Computed values

monolayer TiOI2 in the NbOI2 structure, in a form that is antipolar, with alternate rows of cells reversed, on the polar form's lattice by LDA (remark: not checked against measurements; rough, as the gap is nearly or fully closed; the gap closes away from the polar form, so it's sensitive to the k-mesh) -> energy change on going from the polar form to this one 0.4 meV per 8-atom cell
NbOI2-type phase of monolayer NbOI2, at +2% strain along the halogen-bridged axis with the other axis held, in a form with no polar shift, on the polar form's lattice by PBEsol (remark: not checked against measurements) -> energy change on going from the polar form to this one 0.16 meV per 8-atom cell
an NbOI2-type monolayer of TaOFCl (Cl and F on alternate bridges, with the metals paired across Cl), in a form with no polar shift, on the polar form's lattice by PBEsol (remark: not checked against measurements; it has no polar well) -> energy change on going from the polar form to this one 0.0 meV per 8-atom cell
monolayer NbOCl2 in the NbOI2 structure, at -1% biaxial strain, in a form with no polar shift, on the polar form's lattice by LDA (remark: not checked against measurements; it has no polar well) -> energy change on going from the polar form to this one 0.0 meV per 8-atom cell